First-principles data

r²SCAN run on InGaAs₂ (space group I4̄2d, #122), (110) face, 12.5 Å film finished: calculated smallest direct gap = 1.109 eV; vs measured: Ga0.5In0.5As (alloy, F-43m): band gap = 0.72 eV (polycrystal, 300 K, direct, n = 5e16 to 2.5e18 cm-3, photoconductivity)
HSE06+D3 run on tritin tetroxide (space group P2₁/c, #14), sheet, 2 layers finished: calculated smallest direct gap = 2.913 eV
HISS run on BeZn3Te4 (space group I-42m) finished: calculated smallest direct gap = 3.066 eV
PBEsol run on Na₃Ba₃As₂Bi, (10-10) film, about 7 Å thick (on the ordered crystal's own axes), with Sr for the outermost Ba (remark: doubtful: the gap is so narrow that the bands may be crossed or inverted) finished: calculated smallest direct gap = 0.091 eV
HSE06 run on double perovskite Sr₂ScNbO₆ (space group P2₁/c, #14), (010) face, 8.5 Å film finished: calculated smallest direct gap = 4.439 eV
HSE06 run on alpha-tin, (311) face, 5.9 Å film, hydrogen-capped finished: calculated smallest direct gap = 2.010 eV; vs measured: bulk Sn (α, Fd-3m): band gap = 0.0 eV (0 K)
HSE06 run on Ca3TaN3 (space group Cmcm), (001) surface, 10.2 Å film finished: calculated smallest direct gap = 1.136 eV
HSE06 run on Cs₄BeP₂ (space group R3̄m, #166), (112̄0) face, 14.9 Å film finished: calculated smallest direct gap = 1.085 eV
HSE06 run on In₂PAs (space group Pca2₁, #29) (remark: doubtful: the gap is so narrow that the bands may be crossed or inverted) finished: calculated smallest direct gap = 0.171 eV
HSE06 run on GaAl₄P₂As₃ (space group Imm2, #44), (100) face, 4.0 Å film finished: calculated smallest direct gap = 2.878 eV
HSE06+D3(BJ) run on InSbO₃ (space group R3̄, #148), sheet, 1 layer finished: calculated smallest direct gap = 4.690 eV
HSE06@PBE run on magnesium sulfide (space group P6₃mc, #186) finished: calculated smallest direct gap = 4.489 eV